DFT-r2SCAN run on (010)-oriented N6ScY2Zr3 surface in C2/m, film thickness 14.7 Å finished: density of states N(E) averaged over approximately E_F ± 0.2 eV = 0.384 states/eV per atom
HSE06+D3 run on nickel dioxide (NiO2) in P63mc, isolated sheet, 2L finished: cleavage energy = 0.29 J/m²
DFT-r2SCAN run on (100)-oriented AgAlCd2O4 surface in I-42m, film thickness 12.6 Å finished: E_vac − E_CBM = 6.27 eV
DFT-HSE06 run on Ti6PdSb in Pm-3 finished: calculated bandgap = 0.00 eV